MoCoAl5 (P4/mmm) / hybrid DFT (HSE06) / near-Fermi-level density of states (DOS, window half-width ≈ 0.2 eV): 0.346 states/eV per atom / near-EF spin polarization: 0.75 % / maximum site-projected spin moment: 1.056 μB
BaAuGaGe2 (I-4m2) / DFT (PBEsol) / near-Fermi-level density of states (DOS, window half-width ≈ 0.2 eV): 0.270 states/eV per atom / isotropically averaged Drude plasma energy: 3.885 eV / unscreened plasma energy in the basal plane: 3.977 eV / c-axis Drude plasma frequency: 3.696 eV / ⟨ρλ⟩ (orientational average): 26.46 10⁻¹⁶ Ω m² / product of resistivity and electron mean free path in the ab plane: 25.03 10⁻¹⁶ Ω m²
rock-salt InTe / DFT (PBEsol) / near-Fermi-level density of states (DOS, window half-width ≈ 0.2 eV): 0.461 states/eV per atom / mean carrier speed at the Fermi energy: 10.11 10⁵ m/s
Rb4SnP2 (R-3m) / DFT (PBEsol) / near-Fermi-level density of states (DOS, window half-width ≈ 0.2 eV): 1.219 states/eV per atom / G_VRH: 5.92 GPa / polycrystalline Young's modulus (Hill): 15.17 GPa / c11: 24.72 GPa / c12: 10.51 GPa / c13: 6.37 GPa
VRu2 (Immm), -0.8% biaxial strain in the (100) plane / DFT (PBEsol) / near-Fermi-level density of states (DOS, window half-width ≈ 0.2 eV): 1.377 states/eV per atom / mean carrier speed at the Fermi energy: 3.332 10⁵ m/s / elastic strain energy: 2.760 meV/atom / mean in-plane stress (negative in compression): -3.921 GPa
1T-TaTe2 (P-3m1) / DFT (LDA) / near-Fermi-level density of states (DOS, window half-width ≈ 0.2 eV): 0.625 states/eV per atom / mean carrier speed at the Fermi energy: 4.885 10⁵ m/s
BaPdInGa (R3m) / SCAN+rVV10 / near-Fermi-level density of states (DOS, window half-width ≈ 0.2 eV): 0.701 states/eV per atom / mean carrier speed at the Fermi energy: 4.191 10⁵ m/s
TaPbP (P4/nmm) / hybrid DFT (HSE06) / near-Fermi-level density of states (DOS, window half-width ≈ 0.2 eV): 0.289 states/eV per atom
Pd2AuSn (Fm-3m) / r2SCAN+SOC / near-Fermi-level density of states (DOS, window half-width ≈ 0.2 eV): 0.375 states/eV per atom
ZnCo2Ga (Fm-3m) / rev-vdW-DF2 / near-Fermi-level density of states (DOS, window half-width ≈ 0.2 eV): 0.561 states/eV per atom / mean carrier speed at the Fermi energy: 3.783 10⁵ m/s
Ta5V (P4/mmm), [110] axis strained by +3%, remaining dimensions unchanged / DFT (r2SCAN) / near-Fermi-level density of states (DOS, window half-width ≈ 0.2 eV): 1.440 states/eV per atom / elastic strain energy: 12.78 meV/atom / tension-positive uniaxial stress: 7.507 GPa
Pt6AuMn (Fm-3m) / SCAN+rVV10 (remark: not the ground state; doubtful) / near-Fermi-level density of states (DOS, window half-width ≈ 0.2 eV): 0.828 states/eV per atom
MgSi5 (P-6m2) / PBEsol+D3 / near-Fermi-level density of states (DOS, window half-width ≈ 0.2 eV): 0.392 states/eV per atom
ZrVN2 (Pmma), on the lattice of ZrTiN2 / DFT (LDA) / near-Fermi-level density of states (DOS, window half-width ≈ 0.2 eV): 0.726 states/eV per atom / near-EF spin polarization: 2.78 % / maximum site-projected spin moment: 0.283 μB
ZrSi (Fm-3m) / MS2 / near-Fermi-level density of states (DOS, window half-width ≈ 0.2 eV): 0.236 states/eV per atom / mean carrier speed at the Fermi energy: 4.529 10⁵ m/s / relative energy E_rel (reference: Cmcm structure): 260.9 meV/atom
Cd3Pt4In (I4/mmm) / r2SCAN+SOC / near-Fermi-level density of states (DOS, window half-width ≈ 0.2 eV): 0.252 states/eV per atom